DFT results

According to r2SCAN, a pair made of N at the O position and Zr at the Si position in quartz (silicon dioxide) (space group P3_221) (charge +1) has a Bader atomic charge at a single O site (distance to defect centre: 3.3 Å) of -1.62 e, a ⟨q_Bader⟩ over 2 O atoms at 3.4 Å from the defect centre of -1.61 e, a Bader atomic charge at a single O site (distance to defect centre: 3.5 Å) of -1.61 e, a Bader atomic charge at a single Si site (distance to defect centre: 3.6 Å) of 3.22 e, a Bader atomic charge at a single O site (distance to defect centre: 3.7 Å) of -1.61 e and a Bader atomic charge at a single O site (distance to defect centre: 3.8 Å) of -1.61 e. At the r2SCAN level, Ge on La's site next to a vacancy of O in hexagonal La2O3 (space group P-3m1) (charge +1, on the O site with 4 La at 2.37 to 2.45 Å, atom: O with 1 Ge at 1.92 Å and 3 La at 2.37 to 2.41 Å, 1.9 Å from the defect) shows a ground-state Bader charge of O of -1.38 e and a Δq_Bader(O) relative to the pristine bulk of -0.01 e. At the r2SCAN level, an O atom (bonded to 2 Zr at 2.02 to 2.15 Å and 1 Hf at 2.29 Å; 2.1 Å from the defect's centre; 4.0 Å into the orthorhombic Hf0.5Zr0.5O2 from the electrode's outer plane that the polarization points towards) at an O vacancy (2.0 Å into the orthorhombic Hf0.5Zr0.5O2 from the electrode's outer plane that the polarization points towards) in a stack of metal–insulator–metal stack of o-Hf0.5Zr0.5O2 with W(001) as both electrodes (remark: one small model of the interface) shows a ground-state Bader charge of O of -1.35 e and a screening charge (electrons gained) on the core-hole atom in bands within roughly 1 eV of E_F of 0.00. According to r²SCAN on r²SCAN+rVV10 geometries, an O atom (in C8H18HfO2; bonded to C and Hf, and to Hf of the surface) of the adsorbed product of the step O-H* + O-Hf(OtBu)3* → (O)2Hf(OtBu)2* + tBuOH (earlier: Hf(OtBu)4 binds at O-H and loses OtBu as tBuOH) on hydroxylated m-HfO2(-111) with terminal and bridging OH coverages of 2.3 and 2.3 nm⁻² (coverage 0.76 per nm²) (remark: the product may have lower forms) has a ground-state Bader charge of O of -1.24 e, an O Bader charge (core-hole state, incl. hole charge) of -0.74 e and a Bader electrons gained by the adsorbate upon core-hole creation (overestimates the charge transfer) of 0.24. According to r²SCAN on r²SCAN+rVV10 geometries, an O atom (in ClMoO2; bonded to Mo; one of 2 alike) of the adsorbed product of the step C-H* + MoO2Cl2 → C-MoO2Cl* + HCl on diamond(111) slab whose top C atoms each bear a single H (coverage 1.14 per nm²) (remark: the product may have lower forms; less sure, as electrons probably drifted into a level that the hole pulls down) has an O Bader charge (core-hole state, incl. hole charge) of -0.54 e and a Bader electrons gained by the adsorbate upon core-hole creation (overestimates the charge transfer) of 0.53. At the r2SCAN level, a pair made of C at the O position and Ca at the Zr position in baddeleyite (zirconium dioxide) (charge -2, on the O site with 3 Zr at 2.05 to 2.16 Å) shows a Bader atomic charge at a single O site (distance to defect centre: 4.3 Å) of -1.36 e. According to r²SCAN on r²SCAN+rVV10 geometries, an O atom (bonded to H and O, and to Al of the surface) of intact adsorbed H2O2 on amorphous Al2O3 bearing 7.2 fluorine atoms per square nanometer (coverage 0.90 per nm²) (remark: one small patch, and a learned potential made the glass; the surface is metastable, as it has a lower form; a bond of the surface opens; less sure, as electrons probably drifted into a level that the hole pulls down) has an O Bader charge (core-hole state, incl. hole charge) of -0.60 e and a Bader electrons gained by the adsorbate upon core-hole creation (overestimates the charge transfer) of 0.14. According to r2SCAN, a pair made of Ge at the Ga position and In at the Ga position in beta-gallium(III) oxide (charge +1, on the Ga site with 4 O at 1.84 to 1.87 Å and the Ga site with 6 O at 1.94 to 2.07 Å) has a ⟨q_Bader⟩ over 2 O atoms at 3.0 Å from the defect centre of -1.30 e, a Bader atomic charge at a single O site (distance to defect centre: 3.2 Å) of -1.29 e, a Bader atomic charge at a single O site (distance to defect centre: 3.3 Å) of -1.30 e, a Bader atomic charge at a single Ga site (distance to defect centre: 3.7 Å) of 2.00 e, a Bader atomic charge at a single O site (distance to defect centre: 3.7 Å) of -1.31 e and a Bader atomic charge at a single Ga site (distance to defect centre: 4.1 Å) of 1.91 e. According to r²SCAN on r²SCAN+rVV10 geometries, a surface O atom (bonded to 3 Ti; accepting an H bond from N; 0.1 Å below the adsorbate-free surface's top heavy atom; one of 3 alike) beside reacted Hf(NMe2)4 (turned into C8H27HfN4 (with H3 from the slab, on O)) on O-terminated TiN(111) (1 ML of O on the sites of the next N layer, with H on one third of the O atoms) (coverage 0.62 per nm²) (remark: an idealized termination; other products may be lower) has a ground-state Bader charge of O of -1.28 e and a peak-to-peak variation of the initial-state oxygen 1s shift among like atoms of 0.06 eV. According to r2SCAN, an O atom (bonded to 2 Hf at 2.06 to 2.10 Å, 1 La at 2.42 Å and 1 Zr at 2.50 Å; bonded to the added La; 4.2 Å into the orthorhombic Hf0.5Zr0.5O2 from the electrode's outer plane that the polarization points towards) at La on Zr's site (2.5 Å into the orthorhombic Hf0.5Zr0.5O2 from the electrode's outer plane that the polarization points towards) in a stack of orthorhombic Hf0.5Zr0.5O2 between TiN(111) electrodes (remark: one small model of the interface; the stack's own moments are left out) has a ground-state Bader charge of O of -1.37 e. According to r2SCAN, La on Zr's site next to N on O's site in HfZrO4 (space group Pc) (polar orthorhombic phase, Hf and Zr in alternate (001) planes, charge 0, on the O site with 2 Zr at 2.04 to 2.16 Å and 1 Hf at 2.13 Å, atom: O with 2 Hf at 2.10 to 2.20 Å, 1 Zr at 2.18 Å and 1 La at 2.49 Å, 2.5 Å from the defect) has a ground-state Bader charge of O of -1.34 e and a Δq_Bader(O) relative to the pristine bulk of 0.00 e. At the r²SCAN on r²SCAN+rVV10 geometries level, an O atom (in CH3O2; bonded to C, and to Si of the surface) of reacted HCOOH (turned into CH3O2 (with H from the slab, on Si)) on Si(110), with one H on each top Si atom (coverage 0.80 per nm²) (remark: other products may be lower) shows a ground-state Bader charge of O of -1.39 e, an O Bader charge (core-hole state, incl. hole charge) of -0.82 e and a Bader electrons gained by the adsorbate upon core-hole creation (overestimates the charge transfer) of 0.22. At the r2SCAN level, Cu at the Y position in cubic yttria (space group Ia-3) (charge -2, on the Y site with 6 O at 2.25 to 2.33 Å, atom: O with 1 Cu at 1.90 Å and 3 Y at 2.24 to 2.33 Å, 1.9 Å from the defect) shows a ground-state Bader charge of O of -1.38 e and a Δq_Bader(O) relative to the pristine bulk of 0.09 e. At the r²SCAN on r²SCAN+rVV10 geometries level, an O atom (in ClMoO2; bonded to Mo, and to Ni of the surface; one of 2 alike) of the adsorbed product of the step MoO2Cl2 → MoO2Cl* + Cl* on bare Ni(111) slab (coverage 1.20 per nm²) (remark: the product may have lower forms) shows a ground-state Bader charge of O of -0.89 e, an O Bader charge (core-hole state, incl. hole charge) of -0.64 e and a Bader electrons gained by the adsorbate upon core-hole creation (overestimates the charge transfer) of 0.86. According to r2SCAN, an O atom (bonded to 1 H at 0.98 Å, 1 Ti at 2.18 Å and 2 Zr at 2.32 to 2.50 Å; bonded to the added H; 2.0 Å into the amorphous ZrO2 from the electrode's outer plane) at interstitial H (2.0 Å into the amorphous ZrO2 from the electrode's outer plane) in a stack of amorphous ZrO2 capacitor with TiN(001) electrodes and 5.2 excess O atoms per nm² (remark: one small model of the interface) has a ground-state Bader charge of O of -1.31 e and a screening charge (electrons gained) on the core-hole atom in bands within roughly 1 eV of E_F of 0.00. At the r²SCAN on r²SCAN+rVV10 geometries level, an O atom (in C12H10Co2O6; bonded to C; 2.8 Å above the adsorbate-free surface's top heavy atom) of reacted dicobalt hexacarbonyl tert-butylacetylene (rearranged) on pristine AlN(10-10) (coverage 0.59 per nm²) (remark: other products may be lower; less sure, as electrons probably drifted into a level that the hole pulls down) shows an O Bader charge (core-hole state, incl. hole charge) of -0.71 e and a Bader electrons gained by the adsorbate upon core-hole creation (overestimates the charge transfer) of 0.32.